Mg8SiSn2 in C2/m
functional: r²SCAN
bulk modulus: 39 GPa

Cu4RhZn in C2/m
functional: r²SCAN
field gradient Vzz (Rh): -0.88 ×10²¹ V/m²
field gradient's asymmetry (Rh): 0.87
field gradient Vzz (Zn): -4.36 ×10²¹ V/m²
field gradient's asymmetry (Zn): 0.14
quadrupole coupling size (Zn): 12.8 MHz
highest NQR line (Zn): 3.84 MHz

MgTiPt2Bi2 in I-42d
functional: r²SCAN
mean Bader charge (Mg): 1.62 e
mean Bader charge (Ti): 1.52 e
mean Bader charge (Pt): -1.64 e
mean Bader charge (Bi): 0.07 e

NiO6SbSr2 in C2/m
functional: r2SCAN+U
mean Bader basin volume (Sr): 15.5 Å³
mean Bader basin volume (Ni): 7.7 Å³
mean Bader basin volume (Sb): 8.6 Å³
mean Bader basin volume (O): 12.5 Å³

Rh5Zn in P4/mmm
functional: r²SCAN
mean Bader basin volume (Rh): 14.2 Å³
mean Bader basin volume (Zn): 10.9 Å³

Al5NiZr in P4/mmm
functional: r²SCAN
mean Bader basin volume (Zr): 16.0 Å³
mean Bader basin volume (Ni): 28.5 Å³
mean Bader basin volume (Al): 13.6 Å³

Br6Mn2Pb in C2/m
functional: r2SCAN+U+rVV10
hole density of states mass: 2.7 m_e
effective density of valence states at 300 K: 1.1e+20 per cm³
distance to the next valence band of its spin: 0.00 eV

Ag3Cl8Os in C222
functional: r2SCAN+rVV10
mean Bader basin volume (Ag): 18.9 Å³
mean Bader basin volume (Os): 13.3 Å³
mean Bader basin volume (Cl): 27.5 Å³

ordered Sr0.75Ca0.25Po in Cmmm
functional: r2SCAN+SOC
valence spin splitting: 0.00 meV
valence spin splitting coefficient α: 0.00 eV Å
conduction spin splitting: 0.00 meV
conduction spin splitting coefficient α: 0.00 eV Å

Ca5FSb3 in I4/mcm
functional: r2SCAN+rVV10
energy above hull: 0.0 meV/atom
cohesive energy: 4.02 eV/atom
density: 3.94 g/cm³
formation energy with spin-orbit coupling: -1.755 eV/atom

Al3Gd2Ru in P63/mmc
functional: r²SCAN
interband ε2 (3 eV): 14
interband ε2 (5 eV): 7.2

Cr7W in R-3m
functional: r²SCAN
magnetic moment: 0.00 μB per atom

YZrRu in P-62m
functional: r²SCAN
formation energy: -0.34 eV per atom

KHg(OCN)3 in Pnma
functional: r²SCAN
distance to the next valence band: 0.00 eV

I6K2PuRb in R3
functional: r2SCAN+rVV10
formation energy: -1.56 eV per atom

B4Fe4Zr in P42/nmc
functional: r²SCAN
colour CIELAB (L*): 78
colour CIELAB (a*): -1
colour CIELAB (b*): 4
colour CIELAB (C*): 4

hcp osmium
functional: r²SCAN
plasma frequency: 8.59 eV
rms Fermi velocity: 8.27 ×10⁵ m/s
resistivity times mean free path: 5.60 ×10⁻¹⁶ Ω m²
lowest plasma frequency: 8.10 eV
highest plasma frequency: 9.48 eV
resistivity times mean free path along best axis: 4.39 ×10⁻¹⁶ Ω m²

C24H24Cu2N6O12 in P-1
functional: r2SCAN+rVV10
electrons per atom (filled shells, N 2p): 2.9
band centre from the valence band top (filled shells, N 2p): -5.69 eV
electrons per atom (filled shells, H 1s): 0.6
band centre from the valence band top (filled shells, H 1s): -6.12 eV
electrons per atom (filled shells, Cu 3d): 9.2
band centre from the valence band top (filled shells, Cu 3d): -1.96 eV

O6PdRhSr2 in C2/m
functional: HSE06
calculated band gap: 1.02 eV

Cu2SbTe in P-6m2
functional: r²SCAN
shear modulus: 25.8 GPa
Young's modulus: 70.2 GPa
Poisson ratio: 0.36
density: 7.83 g/cm³
hydrostatic bulk modulus: 84.6 GPa
universal anisotropy index: 0.04

BaRhF6 (barium hexafluororhodate(IV)) in R-3m
functional: r²SCAN
mean Bader charge (Ba): 1.79 e
mean Bader charge (Rh): 2.02 e
mean Bader charge (F): -0.63 e

ZnSeO3 (zinc selenite) in Pnma
functional: r²SCAN
electron density of states mass: 1.6 m_e
effective density of conduction states at 300 K: 5e+19 per cm³
distance to the next conduction band: 0.00 eV
hole mass: 2.7 m_e
hole density of states mass: 4.2 m_e
effective density of valence states at 300 K: 2.1e+20 per cm³

CuO10Te2V2 in P-1
functional: r2SCAN+U
energy above hull: 0.0 meV/atom
density: 5.39 g/cm³
formation energy with spin-orbit coupling: -1.651 eV/atom

Ca2O6PuTl2 in C2/m
functional: r²SCAN
volume: 17.9 Å³ per atom

C4H2N4S4 in C2/c
functional: r2SCAN+rVV10
electrons per atom (filled shells, S 3p): 3.8
band centre from the valence band top (filled shells, S 3p): -3.32 eV

C14H26Mo2N3NaO17 in P1
functional: r2SCAN+U+rVV10 shifted to the HSE06 gap
onset of direct absorption at 1 per μm: 3.69 eV
calculated onset above band gap: 0.01 eV
onset of direct absorption at 10 per μm: 3.69 eV
direct absorption at 589 nm: 0.00 per μm
efficiency of an ideal solar cell 0.5 μm thick by direct absorption: 0.6 %

AuGePd6Sr2 in C2/m
functional: r²SCAN
permittivity at 633 nm (ε1): 1.3
permittivity at 633 nm (ε2): 21

Bi7Sb5 in Cm
functional: r2SCAN+rVV10
volume: 33.6 Å³ per atom

I6MgPa in C2/m
functional: r2SCAN+rVV10
nearest neighbours (Mg–I): 2.91 Å
nearest neighbours (Pa–I): 2.99 Å

Zr4Al3 in P6/mmm
functional: r²SCAN
formation energy: -0.51 eV per atom

Al3B2Ru4 in P4/mmm
functional: r²SCAN
interband ε2 (0.5 eV): 29
interband ε2 (0.75 eV): 24
interband ε2 (1 eV): 17
interband ε2 (1.25 eV): 15
interband ε2 (1.5 eV): 18
interband ε2 (2 eV): 15

ordered W0.375Mo0.625 in Pmm2
functional: r²SCAN
mean Bader basin volume (W): 16.3 Å³
mean Bader basin volume (Mo): 15.4 Å³